[PBEsol] V₂MoReSeS₇, freestanding sheet, in the W₂MoReSeS₇ lattice: maximum site-projected spin moment = 0.512 Bohr magnetons